DFT results

When a (101)-oriented surface of Sc₂Sb (space group No. 129) (3.7 Å slab) is calculated with r2SCAN+SOC (remark: doubtful: it includes the strain energy of another functional's geometry), the surface energy is 1.47 J/m2. When As at the Ge position (As_Ge) (site 2 of 2) in GeNO₂ (space group No. 6) (1 in every 8 substituted) is calculated with r2SCAN+D3(BJ) (remark: doubtful: the cell isn't fully relaxed), the M_tot per cell is 1 Bohr magnetons and the highest spin magnetic moment among all atomic sites is 0.174 Bohr magnetons. When Si at the Sn position (Si_Sn) in chalcopyrite zinc tin diphosphide (1 in every 8 substituted) is calculated with r²SCAN, the lattice parameter a is 5.617 angstrom, the unit cell dimension c is 11.20 angstrom, the ⟨d_NN⟩ (dopant site, 4-fold coordination) is 2.290 angstrom and the change in average atomic volume is -2.147 %. We ran r²SCAN on neutral Ag on the Mg site (Ag_Mg) (site 2 of 2) in Mg₃AgIn₁₂ (space group No. 123) (periodic cell with 32 atoms) and found that its mean radial displacement of the defect's first coordination shell (positive outward) is -0.025 angstrom and its largest atomic shift in the host crystal is 0.042 angstrom.